Simulation summary

crystal; symmetry; case; theory; remark; result
wurtzite ZnO(10-10) hydroxylated to 3.0 terminal and 3.0 bridging OH plus 3.0 adsorbed H2O per nm²; -; "C atom (in C4H10AlO; bonded to H, O and 2 C) of the adsorbed product of the step O-H* + AlMe2(OiPr) → O-AlMe(OiPr)* + CH4, coverage 0.75 × 10¹⁴ cm⁻²"; r2SCAN on r2SCAN+rVV10 geometries; the product may have lower forms; "atoms-in-molecules (AIM) charge on C in the ground state 0.58 e; Bader charge on C in the core-hole state, including the charge of the hole -0.54 e; adsorbate Bader electron gain in the core-hole state (overstates charge transfer) 0.11"
hydroxylated m-HfO2(-111) (2.3 terminal OH nm⁻², 2.3 bridging OH nm⁻²); -; reaction O-H* + SiH(NMe2)3 → O-SiH(NMe2)2* + HNMe2 (first ligand exchange), lateral cell size 1.31 nm²; RPBE//r2SCAN+rVV10; not checked against measurements; "reactant Ead (negative for exothermic adsorption) 0.81 eV; E(separated products) − E(separated reactants) at the best site found -0.54 eV"
beta-Si3N4; -; Si-site Al complexed with Si-site Mg, charge 0, spin 1/2, about C1 symmetry, nucleus: N with 2 Si at 1.63 to 1.66 Å and 1 Mg at 1.92 Å, 3.07 Å from the atom with the most spin; HSE06; -; PAW-sphere p spin population of the atom 0.022 electrons
Pd2Si; P-62m; Pd-site Cr, energetically preferred site among the inequivalent ones; r2SCAN; -; "Cr Bader charge 0.93 e; Cr site moment, m(Cr) 3.71 μ_B; defect relaxation volume 1.7 Å^3; minimum Cr-Si distance 2.68 Å; minimum Cr-Pd distance 2.78 Å"
GaP; F-43m; substitutional Zn on the Ga site at the Ga core of a Lomer dislocation, Burgers vector 1/2⟨110⟩, line along ⟨110⟩, glide plane (001), core structure: 5/7 ring, one defect per 15.4 Å of line; r2SCAN; the crystal between the cell's cores is strongly sheared; "dNN(Zn), bulk, q = -1 2.35 Å; q_Löwdin(Zn), bulk, defect charge -1 1.29 e"
amorphous In-Zn oxide (In:Zn = 1:3); -; "In atom (neighbours O at 2.06, 2.08, 2.10, 2.18 and 2.30 Å; nearest metal Zn at 3.04 Å), defect-free, quenched sample 5"; LAK ΔSCF on r2SCAN geometries; "not checked against measurements; a learned potential made the glass"; In 3d chemical shift in binding energy, referenced to the average of all In sites in the defect-free film -0.01 eV
reaction Ru(chd)(CO)3* → Ru(cyclo[CH2CHCHCHCHCH])(CO)3* + H* on Ru(10-15); -; chd: 1,3-cyclohexadiene; harmonic transition-state theory on RPBE//rev-vdW-DF2; "an adsorbate's ring lies on the surface, and has nearly left its metal; the barrier may be far too high, as the path may not begin at the reactant's lowest pose; it probably has a faster way to split"; log10 of the reverse rate coefficient in s⁻¹ per surface site at 300 °C, for unit coverages of the reacting species -4.8
4H-SiC; P6_3mc; Si-site B complexed with a C-on-Si antisite defect, lowest-energy configuration for each charge state; DD-r2SCAN; not checked against measurements; "relaxation volume ΔV_rel of the 0 charge state -13.1 Å^3; biaxial strain coefficient of the formation energy, (001) plane, tensile strain positive, charge state q = 0 315 meV/%; dE_f/dε for uniaxial stress ∥ [100] (ε > 0 in tension, q = 0, min. over orientations) 73 meV/%; rate of change of the formation energy with uniaxial-stress tensile strain along [100], q = 0, highest value over orientations 183 meV/%"
sinoite (Si2N2O); -; Si-site B, q = +1, point group C1; HSE06 at r2SCAN's lattice; -; B-O bond distance at the defect site 1.426 Å
wurtzite GaN; -; Ga-site Ca complexed with Ga-site Mn, charge 0, spin 3/2, about Cs symmetry, nucleus: N with 1 Mn at 1.77 Å, 2 Ga at 1.97 Å and 1 Ca at 2.29 Å, 1.77 Å from the atom with the most spin; HSE06; -; "¹⁴N A-tensor eigenvalue of smallest magnitude -1.62 MHz; ¹⁴N principal hyperfine coupling constant (middle by magnitude) -4.53 MHz; largest-magnitude principal component of the nitrogen-14 hyperfine interaction -8.01 MHz; core spin-polarisation contribution to the ¹⁴N Fermi contact term 2.05 MHz"
ZrSi2; Cmcm; free-standing (110) slab, 1.19 nm thick,, 20 atomic planes, both surfaces truncated at the Si plane 0.37 Å above the next Si plane; PBEsol on rescaled r2SCAN geometries; -; electronic density of states at the Fermi energy, N(EF) 0.291 states/(eV atom)
amorphous 3:2:1 indium-gallium-zinc oxide; -; O atom (bonded to 2 In, 1 Ga and 1 Zn at 1.94 to 2.13 Å), defect-free, melt-quenched sample 7; HSE06 on r2SCAN geometries; "such values missed their lab check; a learned potential made the glass"; C_Q(¹⁷O) 2.91 MHz